DFT results

## polar o-Hf0.5Zr0.5O2 co-doped on the cation sublattice with Y (6.25%) and Ta (6.25%), zero external stress, single Hf14Zr14Y2Ta2O64 SQS cell, concerted ferroelectric switching via tetragonal geometry
LDA results
remark: not checked against measurements
polarization switching barrier: 45.7 meV per formula unit
energy offset of the reversed-polarization state from the starting state, without dopant migration: -4.0 meV per formula unit
c-axis spontaneous polarization, half the polarization change on switching: 56.0 μC/cm2

## polar Pca2₁ phase of ZrO2 with 3.12 cat.% Ca and compensating vacancies on 1.56% of O sites, (001) layer under equibiaxial strain of +1%, one Zr31CaO63 special quasi-random cell, domain-wall-free switching with interchange of spacer and polar sublayers
r2SCAN+rVV10 results
remark: not checked against measurements
polarization switching barrier: 38.1 meV per formula unit
energy offset of the reversed-polarization state from the starting state, without dopant migration: 14.8 meV per formula unit
c-axis spontaneous polarization, half the polarization change on switching: 45.8 μC/cm2